formula & space group & functional & remark & effective mass of electrons [m₀] \\
\hline
CdZn4SSe4 & I-4m2 & LDA & - & 0.08 \\
Ca$_2$MgO$_3$ & P$\bar{3}$m1 & PBEsol & - & 0.66 \\
MgZn$_3$Te$_2$SSe & Amm2 & LDA & - & 0.11 \\
BeZn$_3$S$_4$ & I$\bar{4}$2m & r2SCAN & - & 0.24 \\
SnPtS$_2$Se$_2$ & Imm2 & HSE06 & - & 0.40 \\
Mg$_2$CdZn$_2$Se$_5$ & R3m & PBEsol & - & 0.11 \\
PbMg3TeSSe2 & Cm & HLE17 & - & 0.95 \\
Rb$_2$K$_2$Sr$_3$CaBi$_4$ & Fmm2 & PBEsol & - & 0.15 \\
Tl3TeI & C2/m & rVV10 & - & 0.31 \\
Mg$_4$Te$_7$O & R3 & HSE06 & - & 0.54 \\
RbSnAs & R3m & LDA & - & 0.07 \\
CuHg2GaTeSe2S & P1 & HSE06 & - & 0.06 \\
ScAl$_3$O$_6$ & P$\bar{6}$m2 & PBEsol & - & 0.68 \\
Ba$_2$SrCdS$_4$ & Cmmm & PBEsol & - & 0.21 \\
Ag$_2$InBS$_4$ & I$\bar{4}$ & PBEsol+D3 & - & 0.16 \\
BaAgAuTe2 & Cmme & optPBE-vdW & - & 0.25 \\
CdLuNO & Pmma & PBEsol & - & 0.24 \\
BaSr2Sb2 & P-3m1 & GLLB-SC & - & 0.64 \\
SrGaPO & P3m1 & PBEsol+D3 & - & 0.30 \\
Ca2ZrTiO6 & C2/m & AM05 & - & 0.78 \\
CdHg2MgTe4 & I-4 & HSE06 & - & 0.09 \\
Ti$_3$Pt$_3$Ge$_2$Si & P3m1 & r2SCAN & - & 0.57 \\
YAlIn$_2$N$_4$ & P$\bar{4}$2m & TM & - & 0.17 \\
In$_2$Ga$_5$P$_7$ & I$\bar{4}$m2 & PBEsol & - & 0.11 \\
Ag2CdSiSTe3 & Cm & rev-vdW-DF2 & doubtful: the gap is so narrow that the bands may be inverted & 0.10 \\
K$_2$HOCl & P2$_1$/m & PBEsol & - & 0.45 \\
Sr$_6$ZrO$_8$ & Fm$\bar{3}$m & r2SCAN & - & 0.53 \\
Ba2PCl & R-3m & LDA & - & 0.40 \\
Ba$_3$Ag$_2$Cd$_2$As$_4$ & P$\bar{3}$m1 & MVS & doubtful & 0.23 \\
Mg$_4$Se$_3$O$_5$ & R3 & PBEsol & - & 1.06 \\
CrCdAlF$_6$ & P312 & PBEsol & doubtful: it relaxed to a cell whose proportions differ from the given one's by over 8% & 1.54 \\
BeZn$_2$CdTe$_4$ & P$\bar{4}$2m & PBEsol & - & 0.13 \\